Simulation summary

| compound | symmetry | case | theory | remark | result |
|---|---|---|---|---|---|
| methylated a-SiO₂ (SiOCH model) with 2.8 Si-CH₃ and 1.4 OH per nm² | - | reaction C5H9O2* + H2 → tBuCOOH + H* at a full inhibitor layer of pivalic acid (bound by tBuCOOH + OH* → C5H9O2* + H2O; 0.7 per nm²), 1.45 nm² supercell, gas pressure 10 Pa | transition-state theory on optB88-vdW//r²SCAN+rVV10 | r2SCAN+rVV10 missed its lab check on layers' densities and losses; one patch of a glass that a learned potential made; the slab may have a lower form | log10(r_net / s⁻¹) per site at 150 °C, competing reactions neglected -18.8; log10(r_net / s⁻¹) per site at 250 °C, competing reactions neglected -14.8; log10(r_net / s⁻¹) per site at 350 °C, competing reactions neglected -12.1; log10(r_net / s⁻¹) per site at 450 °C, competing reactions neglected -10.1 |
| Ru at the coincidence-site interface formed by Cu(111) and 3C-SiC(-1-1-1) with C termination | - | one solute atom per 0.72 nm², with SiC strained -1.4% and -1.4% to fit a 13:9 surface-cell match at 13.9° rotation | RPBE | not checked against measurements; an idealized interface, with no sites tried inside the SiC | segregation energy at the most stable site, relative to a substitutional site in bulk Cu (negative = favorable segregation) -0.19 eV |
| amorphous indium gallium oxide (In:Ga = 2:1 in atomic ratio) with interstitial hydrogen | - | mean value for oxygen sites that each bond to 4 indium atoms | r²SCAN | a learned potential made the glass; not checked against measurements | ΔE relative to the O-site average, q = +1 0.09 eV |
| O2 adsorbed on Ru(0001) precovered with 1.9 acac per nm² | - | 1.59 nm² cell, acac: acetylacetonate | rev-vdW-DF2 | this method missed its lab check on clean surfaces; an adsorbed state may be short-lived | energy of adsorption (negative = exothermic) -2.49 eV |
| monoclinic HfO₂ | P2₁/c, no. 14 | Sr replacing Hf adjacent to interstitial H, total magnetic moment 1 μB for q = 0 and 0 μB for q = -1 | r²SCAN | one charge is never the lowest (negative U); from an extrapolated curve; such values missed their lab check | Franck–Condon relaxation energy in charge state 0 after a vertical transition from charge state -1 0.91 eV; mean number of phonons emitted (Huang–Rhys factor) on relaxing in charge state 0 from the charge -1 geometry 30 |
| reactant complex of the gas-phase oxidative addition RhCp(CO) + HCl → RhHCpCl(CO) | - | singlet state | PBE0-D3(BJ)//ωB97X-D3(BJ) | not checked against measurements | ΔH(298 K) relative to separated reactants -66.1 kJ mol⁻¹ |
| amorphous InGaZnO₄ quenched at 270 K/ps | - | O atom (bonded to 2 In and 2 Zn; 3.25 Å from the defect) at an O vacancy holding two H (charge +2; as one H on metal and a hydroxyl; the missing O was bonded to 2 In and 2 Zn; nearest metals Zn at 1.7 Å, Zn at 1.9 Å, In at 2.9 Å, In at 3.4 Å and Ga at 3.5 Å) | HSE06 on r²SCAN geometries | such values missed their lab check; a learned potential made the glass; includes a lasting rearrangement of the glass | C_Q (e²qQ/h) of ¹⁷O -1.02 MHz |
| an O vacancy with added H near the interface of amorphous SiO2 on amorphous InGaZnO4 | - | 0.7 Å into the amorphous InGaZnO4 from interface 2 | r²SCAN | one site in one model; a lower structure may be missing; the passivant doesn't stay bonded at the defect; binding against interstitial H probably comes from the glass's unlike sites, not an attraction; includes a wider rearrangement of the stack; its depth differs with its charge; not checked against measurements | binding energy (positive if bound) relative to interstitial H 4.1 Å into the amorphous SiO₂, Fermi level at mid-gap of amorphous InGaZnO₄ 0.83 eV |
| gas-phase reaction GaMe2I → GaMeI + Me | - | - | a collision-limit estimate on ωB97M(2)//PBE0-D3(BJ) | not checked against measurements | log10 of the upper-bound first-order rate constant (s⁻¹) in the high-pressure limit at 200 °C -16.2; log10 of the upper-bound first-order rate constant (s⁻¹) in the high-pressure limit at 300 °C -10.1; log10 of the upper-bound first-order rate constant (s⁻¹) in the high-pressure limit at 400 °C -5.9 |
| clean Ru(0001) vs. amorphous SiO₂ with 4.1 OH/nm² | - | initial uptake of (1,3-cyclohexadiene)(p-cymene)ruthenium after the inhibitor acetic acid (100 Pa; a full layer wherever it stays), under 10 Pa of precursor | transition-state theory on rev-vdW-DF2//r²SCAN+rVV10 (no better than guessing on published processes) | this method missed its lab check on sticking probabilities; first steps on ideal surfaces, not a film's selectivity; one patch of a glass that a learned potential made; the limits are for a further step that takes 1 s or no time; the slab has a lower form; this approach missed its lab check on selectivity; uptake on Ru(0001) is rough; uptake on SiO2 may be too low | lower bound on the uptake rate on Ru(0001) relative to that on SiO₂ at 150 °C, as log10 -15.8; upper limit of the common logarithm of the uptake rate on Ru(0001) divided by that on SiO₂, 150 °C -3.9 |
| HF adsorbed on F-terminated Si(100)-(2×1) with one F per dimer atom | - | molecular adsorption, coverage 0.85 nm⁻² | RPBE-D3//r²SCAN+rVV10 | not checked against measurements | adsorption energy, defined as E(adsorbate/surface) − E(surface) − E(free adsorbate) -0.25 eV |
| bare Mo(110) surface | - | reaction Ru(EtCp)2 → Ru(EtCp)* + EtCp* (Ru(EtCp)2 = bis(ethylcyclopentadienyl)ruthenium) at a full inhibitor layer of aniline (bound by aniline → C6H6N* + ½ H2; 2.6 per nm²), 1.54 nm² supercell, gas pressure 10 Pa | transition-state theory on r²SCAN+rVV10 | not checked against measurements; from a constrained structure, not a true saddle; the final products' energy is unknown; with estimated vibrations | log10(r_net / s⁻¹) per site at 150 °C, competing reactions neglected -72.7; log10(r_net / s⁻¹) per site at 250 °C, competing reactions neglected -59.1; log10(r_net / s⁻¹) per site at 350 °C, competing reactions neglected -49.8 |
| B1 MgO | - | interstitial K | r²SCAN | - | Bader charge of the K atom in charge state +1 0.65 e |
| CHCHC(CHC)CHC* dissociation to CCHC(CHC)CHC* + H* at the (111) surface of nickel | - | - | rev-vdW-DF2 | this method missed its lab check | activation energy from the adsorbed reactant 0.60 eV |
| the gas-phase dissociative electron attachment e⁻ + ZrF2(NMe2) → ZrF(NMe2) + F⁻ | - | - | CCSD(T)//ωB97X-D3(BJ) | not checked against measurements; a ground state's spin is unsure | thermochemical threshold at 0 K 3.74 eV |
| monoclinic ZrO₂ | - | O interstitial adjacent to an O interstitial, most stable geometry for each charge state | DD-r²SCAN | not checked against measurements | relaxation volume ΔV_rel of the +1 charge state, Fermi energy at the valence band edge 9.4 Å^3; trace of the relaxation volume tensor for q = +1, E_F at the CBM 9.7 Å^3 |
| 4H-SiC | P6₃mc, no. 186 | B replacing C adjacent to interstitial H, most stable geometry for each charge state | r²SCAN | the pair may not be bound; its two charges lie on unlike sites or axes; not checked against measurements | (0/−2) transition level above the valence band 2.44 eV; pressure coefficient of ε(0/-2) − E_V 6 meV/GPa; rate of change with pressure of E_C − E_T for the (0/-2) level -4 meV/GPa |
| gaseous Ta(NtBu)H | - | name: (tert-butylimido)hydridotantalum | ωB97M-V//ωB97X-D3(BJ) | a ground state's spin is unsure; spin-contaminated; lacks the spin-orbit correction | S–T gap E_triplet − E_singlet (without ZPVE) 0.06 eV |
| amorphous In-Ga-Zn oxide (In:Ga:Zn = 1:3:6) | - | O atom (bonded to 4 Zn; 3.35 Å from the defect) at an O vacancy holding one H (charge +1; as H on metal; the missing O was bonded to 1 Ga and 3 Zn; nearest metals Zn at 1.8 Å, Zn at 1.9 Å, Zn at 2.3 Å, Ga at 2.8 Å and Zn at 3.3 Å) | r²SCAN | not checked against measurements; a learned potential made the glass; without the cell's charged background, about 0.2 eV higher per unit of positive charge; with the core hole its sign may differ | initial-state O 1s core-level binding energy shift relative to the O average in the defect-free film 0.35 eV; defect-induced initial-state shift in the O 1s binding energy of the same atom 0.18 eV |
| the gas-phase dissociative ionization e⁻ + InH(NH3) → InH⁺ + NH3 + 2 e⁻ | - | - | r²SCAN-D4//ωB97X-D3(BJ) | not checked against measurements | thermochemical threshold at 0 K 8.30 eV |
| one Sb interstitial in carbon-doped oxide (SiCOH) with one in four bridges being CH₂ | - | mean over the most stable site of each cell | PBEsol on r²SCAN geometries | not checked against measurements; the glass is a bond-switching model; inside a band | (+3/+2) triple donor level above the valence band -0.59 eV; (+2/+1) double donor level above the valence band -0.27 eV |
| Ta₂N | P-31m, no. 162 | Ag replacing N, most stable of the symmetry-inequivalent sites | r²SCAN | not checked against measurements | solution energy of Ag relative to bulk Ag and N₂ 9.63 eV |
| the aqueous oxidation of the Si-H bond of Si(OSiH3)(SiH3)(OH)-H (a cluster model of silicon with oxygen) by HO2⁻ | - | 3 further explicit waters, etchant at 1 mol/L, multistep oxidation | B3LYP-D4/C-PCM | this method missed its lab check | free-energy increase ΔG at 25 °C between the two states identified by ωB97M-V as setting the barrier 55.6 kJ mol⁻¹ |
| the reaction TiCpCl3(g) + 3 AlH3(N(CH3)3)(g) → TiAl(s) + AlCp(g) + AlCl3(g) + 3 N(CH3)3(g) + 9/2 H2(g) | - | - | ωB97M-V with measured sublimation enthalpies and rev-vdW-DF2's formation energy of the solid | this method missed its lab check | reaction enthalpy at 298 K 1.03 eV |